Computed values

Within rev-vdW-DF2, Nb on W's site beside N on Se's site in free-standing monolayer 2H-WSe2 (remark: such values missed their lab check) is found to have a (-1/0) charge transition level above the VBM of 0.67 eV, a (-1/0) charge transition level below the CBM of 0.93 eV, a (0/-1) charge transition level relative to the vacuum level of -4.65 eV, a (-2/-1) charge transition level above the VBM of 1.60 eV, a (-2/-1) charge transition level below the CBM of 0.00 eV and a (-1/-2) charge transition level relative to the vacuum level of -3.71 eV.
Within r2SCAN with HSE06 band edges + a polaron self-interaction correction, a Ta_Ti center in rutile O2Ti (P4_2/mnm, tetragonal) (remark: spin-orbit coupling matters here, and is left out; less sure for a partly filled d or f shell; the host's gap is unsure; this method missed its lab check) is found to have a (0/+1) charge transition level above the VBM of 3.21 eV and a (0/+1) charge transition level below the CBM of 0.16 eV.
A W_i center in rutile GeO2 was studied in r2SCAN with HSE06 band edges (remark: a lower state may be missing; the guest may have taken a host atom's site; spin-orbit coupling matters here, and is left out; less sure for a partly filled d or f shell; an unsure finite-size correction; the host's gap may be too narrow), where its (+5/+6) charge transition level above the VBM equals 1.32 eV and its (+5/+6) charge transition level below the CBM equals 2.43 eV.
Within r2SCAN, a P_N center in beta-N4Si3 (on the N site with 3 Si neighbours at a mean 1.74 Å, net spin 0 μB at charge 0 and 1 μB at charge -1) (remark: one charge is never the lowest (negative U); this method missed its lab check) is found to have a (-1/0) charge transition level above the VBM of 4.60 eV and a (-1/0) charge transition level below the CBM of 0.39 eV.